Simulation summary

Q: What does r2SCAN+rVV10 give for a wurtzite Al0.67Sc0.33N(0001) capacitor with short-circuited Pt(111) electrodes (8 cation planes thick, ordered alloy with zigzag chains of the rarer cation, fcc Pt strained to fit the film, abrupt single-domain model, with 1/3 H added for each outermost cation at its top interface, polarized away from the top interface, at the interface that the polarization points away from) (remark: not checked against measurements)?
A: The density of atomic contacts across the interface between film-side N and electrode-side Pt is 7.2 per nm², the shortest N(film)–Pt(electrode) distance is 2.10 Å, the average N(film)–Pt(electrode) contact distance is 2.11 Å, the density of atomic contacts across the interface between film-side Sc and electrode-side Pt is 14.5 per nm², the shortest Sc(film)–Pt(electrode) distance is 2.78 Å and the average Sc(film)–Pt(electrode) contact distance is 3.34 Å.